Simulation summary

| Compound | Symmetry | Case | Theory | Calculated band gap [eV] |
|---|---|---|---|---|
| Co2CuF8Sr | #65 | (010) surface, 10.8-Å-thick slab | HISS | 3.47 |
| MoPtNi2 | I4/mmm | - | DFT-LDA | 0.00 |